gaseous dichlorodioxochromium (CrO2Cl2), Cr atom (bonded to 2 O and 2 Cl), isolated molecule | PBEsol ΔSCF on r²SCAN+rVV10 geometries (remark: functionals disagree widely; less sure for a transition metal in a compound) | core-level Cr 2p3/2 binding-energy shift (relative to Cr bonded to 6 C in gaseous Cr(CO)6) 4.58 eV
(2×2)-O/Ru(0001) (0.25 ML, hcp hollow), Cr atom (in C5CrO5; bonded to 5 C, and to 3 Ru of the surface) of reacted Cr(CO)6 (split into C5CrO5 (on Ru) and CO (on Ru)), at a coverage of 0.99/nm² | PBEsol ΔSCF on r²SCAN+rVV10 geometries (remark: not checked against measurements; other products may be lower; less sure for a transition metal in a compound) | core-level Cr 2p3/2 binding-energy shift (relative to Cr bonded to 6 C in gaseous Cr(CO)6, after adding the adsorbate-free surface's work function) -2.32 eV